Computed values

## L21 VRu₂Si, at 2.5 GPa
LAK results
remark: not the ground state
N(E) within ~0.2 eV of E_F: 0.544 states/eV per atom
average band velocity magnitude at E_F: 2.132 10⁵ m/s
electron spin polarization in an energy window around E_F: 99.79 %
maximum spin magnetic moment on a single atom: 1.060 Bohr magnetons

## TiMnRhGe (F4̄3m), -1.6% biaxial strain in the (001) plane
PBEsol results
strain energy: 8.993 meV atom⁻¹
average in-plane stress (tensile positive): -6.681 GPa

## B₅N₄As (I4̄)
r2SCAN results
remark: doubtful
conduction-band effective mass: 0.35 m_0

## MgScCu₄ (F4̄3m), +1% uniaxial strain along [111]
PBEsol results
minimum optical phonon frequency ω_min at the Γ point (imaginary modes negative): 116.0 1/cm

## MnFe₃Au₂C₂ (Pm)
rev-vdW-DF2 results
remark: doubtful: it includes the strain energy of another functional's geometry
formation energy per atom: 0.04 eV/atom

## SrCdOSe (P6₃mc)
r²SCAN+rVV10 results
orientationally averaged effective hole mass (harmonic average): 0.440 m_0

## LuTiSn (P4/nmm)
MACE-MPA-0 (machine-learned potential) results
Voigt–Reuss–Hill shear modulus: 37.53 GPa
Young's modulus E in the Hill approximation: 96.45 GPa
elastic stiffness constant C11: 114.0 GPa
elastic stiffness constant C12: 69.74 GPa
elastic stiffness constant C13: 41.33 GPa
elastic stiffness constant C33: 139.8 GPa

## Ga₃AlN₃As (Pm), on the lattice of In3AlN3As
r2SCAN results
remark: without LO-TO splitting
highest optical phonon frequency at Γ: 622 1/cm